formula & space group & case & theory & remark & result & measured \\
\hline
pyrite-type ZnSe2 & Pa-3 & - & PET-OMat-S (machine-learned potential) & - & volume per atom 21.6 Å3/atom & - \\
rhombohedral lead metagermanate & R3c, rhombohedral & neutral V_Pb defect, 30-atom cell & HSE06 hybrid DFT & - & calculated widest gap in the density of states around EF 1.258 eV; calculated E_LUMO − E_HOMO 1.258 eV & PbGeO3 (phase not stated): optical gap = 3.94 eV (powder, nanostructure, flower-like microstructures of nanorods 100-300 nm wide, optical absorption edge) \\
NaGa₄ & - & (100) thin film, about 8 Å thick, with Al for the outermost Ga & optB88-vdW & doubtful & density of states within about 0.2 eV of the Fermi energy 0.411 states/eV per atom & - \\
GeBi₂Te₄ & - & two-dimensional crystal, under +3% of biaxial strain in its plane & DFT (PBE) & doubtful & E_vac − E_CBM 4.70 eV & - \\
orthorhombic Ta₂WMo₂ & Fmmm, orthorhombic & - & r2SCAN meta-GGA & - & volume per atom 16.6 Å3/atom & - \\
rhombohedral GaAlN₂ & R3m, rhombohedral & (11-20) slab, 6.3 Å film & HSEsol & - & calculated band-gap energy 3.23 eV & - \\
monoclinic ZnCdSe₂O₆ & P2₁/c, monoclinic & - & DFT (PBEsol) & - & density 5.809 g/cm^3; average distance from each atom to its closest neighbor 1.824 Å; a 5.152 Å; unit cell dimension b 6.093 Å; cell parameter along the c axis 9.369 Å; conventional unit-cell parameter β 122.9 ° & - \\
monoclinic Ni₃Sn₄ & C2/m, monoclinic & (110) slab, 7.6 Å film & optB88-vdW & - & surface energy γ 1.23 J m⁻² & - \\
Ta2O5 & Cmmm & N substituting for O (site 3 of 3), 1 in 20 & r2SCAN+D3(BJ) & - & total spin moment ms of the cell 1 μ_B; largest atomic spin magnetic moment 0.588 μ_B & - \\
rhombohedral dicalcium nitride & R-3m, rhombohedral & (11-20) slab, 8.9 Å film & r2SCAN meta-GGA & - & density of states within about 0.2 eV of the Fermi energy 0.308 states/eV per atom & - \\
tetragonal Cd₄TeSe₂S & P-42m, tetragonal & - & PBEsol+D3(BJ) & - & formation energy -0.45 eV per atom & - \\
L12 AlCu₃ & - & (111) slab, 8.5 Å film & PET-OMat-S (machine-learned potential) & - & surface energy γ 1.32 J m⁻² & - \\